Simulation summary

At the transition-state theory on rev-vdW-DF2//r2SCAN+rVV10 level, RuO4 adsorbed on a full inhibitor layer of octylphosphonic acid (bound by OctPO3H2 → PC8H18O3* + ½ H2; 5.7 per nm²) on bare Ru(0001) (1.57 nm² cell, gas at 10 Pa) (remark: not checked against measurements; with estimated vibrations) shows a log10 of the equilibrium fractional coverage by the intact molecule at 250 °C, ignoring reactions of -4.4.

At the transition-state theory on optB88-vdW//r2SCAN+rVV10 level, H2 adsorbed on a full inhibitor layer of iodoethane (bound by EtI → C2H5* + I*; 1.7 per nm²) on TiN(100) (clean surface) (supercell area 1.78 nm², p_gas = 10 Pa) (remark: r2SCAN+rVV10 missed its lab check on layers' densities and losses) shows a log10 of the equilibrium fractional coverage by the intact molecule at 250 °C, ignoring reactions of -8.3.

According to transition-state theory on rev-vdW-DF2//r2SCAN+rVV10, Mo(CO)6 adsorbed on a full inhibitor layer of butyltrihydroxysilane (bound by Si(nBu)(OH)3 → SiC4H11O3* + ½ H2; 5.2 per nm²), less one molecule per cell, on pristine Mo(110) (supercell area 1.54 nm², p_gas = 10 Pa) (remark: not checked against measurements; the reference layer relaxed to a lower form; with estimated vibrations) has a log10 of the equilibrium fractional coverage by the intact molecule at 250 °C, ignoring reactions of -9.7.

At the transition-state theory on HSE06-D3(BJ)//r2SCAN+rVV10 level, methoxo(methyl)bis(methylcyclopentadienyl)hafnium adsorbed on a-HfO₂ with 6.7 F/nm² (supercell area 1.19 nm², p_gas = 10 Pa) (remark: not checked against measurements; one patch of a glass that a learned potential made; the slab has a lower form) shows a log10 of the equilibrium fractional coverage by the intact molecule at 250 °C, ignoring reactions of 0.0.

According to transition-state theory on ωB97M-V//r2SCAN+rVV10, tricarbonyl(trimethylenemethane)ruthenium adsorbed on a full inhibitor layer of (3-aminopropyl)triethoxysilane (bound by APTES + H* → SiC7H18NO2* + C2H6O; 0.7 per nm²) on methylated amorphous SiO2 (a model of SiOCH), with 2.8 Si-CH3 and 1.4 OH per nm² (1.45 nm² cell, gas at 10 Pa) (remark: not checked against measurements; one patch of a glass that a learned potential made; the slab may have a lower form; with estimated vibrations) has a log10 of the equilibrium fractional coverage by the intact molecule at 250 °C, ignoring reactions of -7.6.

According to transition-state theory on optB88-vdW//r2SCAN+rVV10, H2 adsorbed on a full inhibitor layer of 1-hexyne (bound by BuCCH → C6H9* + ½ H2; 5.4 per nm²) on pristine W(110) (supercell area 1.48 nm², p_gas = 10 Pa) (remark: r2SCAN+rVV10 missed its lab check on layers' densities and losses) has a log10 of the equilibrium fractional coverage by the intact molecule at 250 °C, ignoring reactions of -9.1.

At the transition-state theory on rev-vdW-DF2//r2SCAN+rVV10 level, (1-ethyl-1,4-cyclohexadiene)(ethylbenzene)ruthenium adsorbed on amorphous Si₃N₄ functionalized with fluorine at 4.3 atoms/nm² and NH at 4.3 groups/nm² (supercell area 1.16 nm², p_gas = 10 Pa) (remark: not checked against measurements; crowded by its periodic images; one patch of a glass that a learned potential made; the slab has a lower form) shows a log10 of the equilibrium fractional coverage by the intact molecule at 250 °C, ignoring reactions of -7.2.

According to transition-state theory on HSE06-D3(BJ)//r2SCAN+rVV10, HfCl4 adsorbed on a full inhibitor layer of acetic acid (bound by AcOH + OH* → C2H3O2* + H2O; 4.5 per nm²) on hydroxylated monoclinic ZrO2(-111), with 4.5 bridging OH per nm² (1.33 nm² cell, gas at 10 Pa) (remark: not checked against measurements; the adsorbed precursor has a lower state, perhaps behind a barrier; with estimated vibrations) has a log10 of the equilibrium fractional coverage by the intact molecule at 250 °C, ignoring reactions of 0.0.